PBEsol+D3 run on zinc blende BeS (space group F-43m), bismuth on the beryllium site, on 1 of 16 sublattice sites (remark: doubtful: the moment doesn't fit the electron count, so bands are partly filled on this k-mesh) finished: net spin moment of the cell = 0.778 μB, largest spin moment on one atom = 0.115 μB
GGA-PBEsol run on Ca2RuAgO6 (space group R3), Sr substituting for Ca (site 1 of 2), 1 in 14 finished: net spin moment of the cell = 7 μB, largest spin moment on one atom = 0.784 μB
DFT-LDA run on orthorhombic Al6As5Sb (space group Pmm2), neutral aluminum-on-antimony antisite defect, 72-atom host supercell (remark: doubtful: the moment doesn't fit the electron count, so bands are partly filled on this k-mesh) finished: net spin moment of the cell = 0.904 μB, largest spin moment on one atom = 0.066 μB
WC run on monoclinic MgCdZn2O4 (space group Pm), nitrogen on the oxygen site (next to 2 Cd, 1 Mg and 1 Zn), N doping level: 12.5% finished: net spin moment of the cell = 1 μB, largest spin moment on one atom = 0.583 μB
r²SCAN run on rhombohedral Y2Fe3Al (space group R-3m), neutral vacancy on the yttrium sublattice, 24-atom host supercell (remark: doubtful) finished: net spin moment of the cell = 24.03 μB
GGA-PBEsol run on tetragonal Ba2F2BrI (space group P4mm), neutral hydrogen interstitial, 24-atom host supercell finished: net spin moment of the cell = 1 μB
r2SCAN+rVV10 run on hexagonal KPbP (space group P63mc), neutral potassium-on-lead antisite defect, 24-atom host supercell finished: net spin moment of the cell = 1 μB, largest spin moment on one atom = 0.264 μB
r2SCAN+SOC run on rhombohedral MnB2TiO6 (space group R-3), aluminum on the boron site, Al doping level: 12.5% finished: net spin moment of the cell = 20 μB, largest spin moment on one atom = 4.558 μB, largest orbital moment on one atom, in size = 0.001 μB